Simulation summary

crystal, space group, method, remark, energy of mixing from SrTl2As2 and SrTl2P2 in the R-3m structure [meV/atom]
Sr3Tl6AsP5, Cm, LDA, doubtful: it includes the strain energy of another functional's geometry, 1.103